harmonic transition-state theory on RPBE//rev-vdW-DF2 run on reaction Si2Cl6* → 2 SiCl3* on Si-terminated tetragonal MoSi2(112) precovered with 16.9 Si per nm², slab cell with a surface area of 1.24 nm² (remark: the surface itself rearranges; the layer rearranges into a lower form than its reference; the layer has a lower arrangement that the search missed; counts from the reactant's rearranged layer; a lower path, on which other bonds change too, may exist; DFT didn't follow the whole path; may be too fast, as any rise to the separated fragments isn't counted; the reactant is unbound in this method, so this means little) finished: base-10 logarithm of the forward reaction rate constant in s⁻¹ at 200 °C = 1.7, base-10 logarithm of the forward reaction rate constant in s⁻¹ at 300 °C = 3.6, base-10 logarithm of the forward reaction rate constant in s⁻¹ at 400 °C = 5.0
harmonic transition-state theory on r²SCAN+rVV10//rev-vdW-DF2 run on dissociation of adsorbed SiH2I2 into adsorbed SiH2I and I on Ni/Si-terminated NiSi(111) with 6.9 preadsorbed Cl atoms per nm², slab cell with a surface area of 1.16 nm² (remark: the same calculation in rev-vdW-DF2 missed its lab check on clean surfaces' barriers; it may split as it lands; the barrier may be too low, as DFT didn't follow the whole path) finished: base-10 logarithm of the forward reaction rate constant in s⁻¹ at 200 °C = -1.1, base-10 logarithm of the forward reaction rate constant in s⁻¹ at 300 °C = 1.3, base-10 logarithm of the forward reaction rate constant in s⁻¹ at 400 °C = 2.9
harmonic transition-state theory on optB88-vdW//rev-vdW-DF2 run on CH3OH* → CH2OH* + H* on acac-precovered Mo(321) (1.8 acac/nm²), 1.67 nm² cell, acac: acetylacetonate (remark: the same calculation in rev-vdW-DF2 missed its lab check on clean surfaces' barriers; the layer has a lower arrangement that the search missed) finished: base-10 logarithm of the forward reaction rate constant in s⁻¹ at 200 °C = 5.4, base-10 logarithm of the forward reaction rate constant in s⁻¹ at 300 °C = 6.6, base-10 logarithm of the forward reaction rate constant in s⁻¹ at 400 °C = 7.5, log10 of the site-normalized backward rate constant in s⁻¹ at unit coverages, 300 °C = 2.3
harmonic transition-state theory on r²SCAN+rVV10//rev-vdW-DF2 run on reaction TiCpCl3* + Si* → TiCpCl2* + SiCl* on Si/Ti-terminated C54-TiSi2(131) (axes a < b < c) (remark: the same calculation in rev-vdW-DF2 missed its lab check on barriers; the barrier may be too low, as DFT didn't follow the whole path) finished: log10(k_f/s⁻¹) at 200 °C, per site at unit coverages = 4.7, log10(k_f/s⁻¹) at 300 °C, per site at unit coverages = 6.0, log10(k_f/s⁻¹) at 400 °C, per site at unit coverages = 6.9, log10 of the site-normalized backward rate constant in s⁻¹ at unit coverages, 300 °C = 0.7
harmonic transition-state theory on rev-vdW-DF2 run on reaction Al(N(CH3)2)2(Me-amd)* → Al(N(CH3)2)2* + Me-amd* on Al/Cu-terminated η2-CuAl(001) (axes b < c < a), Me-amd: N,N'-dimethylacetamidinate (remark: this method missed its lab check on barriers; the barrier may be too low, as DFT didn't follow the whole path) finished: base-10 logarithm of the forward reaction rate constant in s⁻¹ at 200 °C = 5.4, base-10 logarithm of the forward reaction rate constant in s⁻¹ at 300 °C = 7.0, base-10 logarithm of the forward reaction rate constant in s⁻¹ at 400 °C = 8.1, log10 of the site-normalized backward rate constant in s⁻¹ at unit coverages, 300 °C = 0.9, log10 γ at 300 °C, γ = reaction probability per gas-surface collision = 0.0
harmonic transition-state theory on rev-vdW-DF2 run on reaction Rh(acac)(cod)* → Rh(cod)* + acac* on Rh(111) precovered with 5.7 CO per nm², 1.57 nm² cell, acac: acetylacetonate, cod: 1,5-cyclooctadiene (remark: this method missed its lab check on clean surfaces' barriers; DFT didn't follow the whole path; may be too fast, as any rise to the separated fragments isn't counted) finished: base-10 logarithm of the forward reaction rate constant in s⁻¹ at 200 °C = 10.3, base-10 logarithm of the forward reaction rate constant in s⁻¹ at 300 °C = 11.1, base-10 logarithm of the forward reaction rate constant in s⁻¹ at 400 °C = 11.7, log10 of the unblocked reaction probability per gas-surface encounter at 300 °C (no blocking by the layer) = 0.0
harmonic transition-state theory on rev-vdW-DF2 run on the reaction Al(CH3CH(CH2)CH3)2(Me-amd)* → Al(CH3CH(CH2)CH3)2* + Me-amd* on Al-terminated Ni2Al3(10-11), Me-amd: N,N'-dimethylacetamidinate (remark: this method missed its lab check on barriers) finished: base-10 logarithm of the forward reaction rate constant in s⁻¹ at 200 °C = 10.5, base-10 logarithm of the forward reaction rate constant in s⁻¹ at 300 °C = 11.2, base-10 logarithm of the forward reaction rate constant in s⁻¹ at 400 °C = 11.7, log10 of the site-normalized backward rate constant in s⁻¹ at unit coverages, 300 °C = 5.8, log10 γ at 300 °C, γ = reaction probability per gas-surface collision = 0.0
harmonic transition-state theory on rev-vdW-DF2 run on the reaction CH3OH* → CH3O* + H* on Ru(0001) precovered with 1.9 (MeCp) per nm², 1.59 nm² cell (remark: this method missed its lab check on clean surfaces' barriers) finished: base-10 logarithm of the forward reaction rate constant in s⁻¹ at 200 °C = 8.4, base-10 logarithm of the forward reaction rate constant in s⁻¹ at 300 °C = 9.1, base-10 logarithm of the forward reaction rate constant in s⁻¹ at 400 °C = 9.7, log10 of the site-normalized backward rate constant in s⁻¹ at unit coverages, 300 °C = 1.6
harmonic transition-state theory on r²SCAN+rVV10//rev-vdW-DF2 run on surface reaction SiHCl3_ad → SiCl3_ad + H_ad on Si-terminated WSi2(112) (tetragonal phase) in the presence of 8.0 coadsorbed Cl per nm², slab cell with a surface area of 1.24 nm² (remark: the same calculation in rev-vdW-DF2 missed its lab check on clean surfaces' barriers; the surface itself rearranges; the layer rearranges into a lower form than its reference; counts from the reactant's rearranged layer; the top may be too high, as its layer is in a higher form than the reactant's; may include a further rebuilding of the surface; may be too fast, as any rise to the separated fragments isn't counted) finished: base-10 logarithm of the forward reaction rate constant in s⁻¹ at 200 °C = -18.6, base-10 logarithm of the forward reaction rate constant in s⁻¹ at 300 °C = -13.3, base-10 logarithm of the forward reaction rate constant in s⁻¹ at 400 °C = -9.5
harmonic transition-state theory on r²SCAN+rVV10//rev-vdW-DF2 run on reaction N2H4* → 2 NH2* on Ir(111) precovered with 1.9 hfac per nm², 1.61 nm² cell, hfac: hexafluoroacetylacetonate (remark: the same calculation in rev-vdW-DF2 missed its lab check on clean surfaces' barriers; the barrier may be too low, as DFT didn't follow the whole path) finished: base-10 logarithm of the forward reaction rate constant in s⁻¹ at 200 °C = 7.2, base-10 logarithm of the forward reaction rate constant in s⁻¹ at 300 °C = 8.3, base-10 logarithm of the forward reaction rate constant in s⁻¹ at 400 °C = 9.1
harmonic transition-state theory on optB88-vdW//rev-vdW-DF2 run on the reaction Si2H6* → SiH3SiH2* + H* on Co/Si-terminated CoSi(100) precovered with 13.7 Si per nm², 1.17 nm² cell (remark: the same calculation in rev-vdW-DF2 missed its lab check on clean surfaces' barriers) finished: base-10 logarithm of the forward reaction rate constant in s⁻¹ at 200 °C = 6.4, base-10 logarithm of the forward reaction rate constant in s⁻¹ at 300 °C = 7.4, base-10 logarithm of the forward reaction rate constant in s⁻¹ at 400 °C = 8.0, log10 of the site-normalized backward rate constant in s⁻¹ at unit coverages, 300 °C = -1.3, log10 γ at 300 °C, γ = reaction probability per gas-surface collision = -3.7
harmonic transition-state theory on RPBE//rev-vdW-DF2 run on HCl* dissociation to Cl* + H* on Si-terminated Mo3Si(110) at a preadsorbed C density of 8.9 nm⁻², slab cell with a surface area of 1.35 nm² (remark: the surface itself rearranges; may include a further rebuilding of the surface) finished: base-10 logarithm of the forward reaction rate constant in s⁻¹ at 200 °C = 8.7, base-10 logarithm of the forward reaction rate constant in s⁻¹ at 300 °C = 9.3, base-10 logarithm of the forward reaction rate constant in s⁻¹ at 400 °C = 9.7, log10 of the site-normalized backward rate constant in s⁻¹ at unit coverages, 300 °C = -4.6
harmonic transition-state theory on RPBE//rev-vdW-DF2 run on Si(CH3)2(OC(CH3)(CHC(CH3)(O)))* → acac* + Si(CH3)2* on Cu(111), acac: acetylacetonate (remark: no saddle was found on the path) finished: base-10 logarithm of the forward reaction rate constant in s⁻¹ at 200 °C = 4.7, base-10 logarithm of the forward reaction rate constant in s⁻¹ at 300 °C = 6.5, base-10 logarithm of the forward reaction rate constant in s⁻¹ at 400 °C = 7.8, log10 of the site-normalized backward rate constant in s⁻¹ at unit coverages, 300 °C = 10.1
harmonic transition-state theory on r²SCAN+rVV10//rev-vdW-DF2 run on the reaction HfCpCl* → Hf(Cp)* + Cl* on Hf/N-terminated HfN(100) (remark: the same calculation in rev-vdW-DF2 missed its lab check on barriers) finished: base-10 logarithm of the forward reaction rate constant in s⁻¹ at 200 °C = 0.7, base-10 logarithm of the forward reaction rate constant in s⁻¹ at 300 °C = 2.9, base-10 logarithm of the forward reaction rate constant in s⁻¹ at 400 °C = 4.4, log10 of the site-normalized backward rate constant in s⁻¹ at unit coverages, 300 °C = 7.7
harmonic transition-state theory on optB88-vdW//rev-vdW-DF2 run on surface Al(C2H5)3 splitting into Al(C2H5)2 and C2H5, all adsorbed, on Al/Ni-terminated NiAl(110) precovered with 1.2 acac per nm², 1.64 nm² cell, acac: acetylacetonate (remark: the same calculation in rev-vdW-DF2 missed its lab check on clean surfaces' barriers; may be too fast, as any rise to the separated fragments isn't counted) finished: base-10 logarithm of the forward reaction rate constant in s⁻¹ at 200 °C = 8.5, base-10 logarithm of the forward reaction rate constant in s⁻¹ at 300 °C = 9.2, base-10 logarithm of the forward reaction rate constant in s⁻¹ at 400 °C = 9.7, log10 of the unblocked reaction probability per gas-surface encounter at 300 °C (no blocking by the layer) = 0.0
harmonic transition-state theory on r²SCAN+rVV10//rev-vdW-DF2 run on TaSi2(10-12) surface reaction SiH2I2* → SiHI2* + H* (Si-terminated slab, 11.8 at./nm² of preadsorbed Si), slab cell with a surface area of 1.53 nm² (remark: the same calculation in rev-vdW-DF2 missed its lab check on clean surfaces' barriers) finished: base-10 logarithm of the forward reaction rate constant in s⁻¹ at 200 °C = 8.5, base-10 logarithm of the forward reaction rate constant in s⁻¹ at 300 °C = 9.1, base-10 logarithm of the forward reaction rate constant in s⁻¹ at 400 °C = 9.6, log10 of the site-normalized backward rate constant in s⁻¹ at unit coverages, 300 °C = -2.1, log10 γ at 300 °C, γ = reaction probability per gas-surface collision = -2.1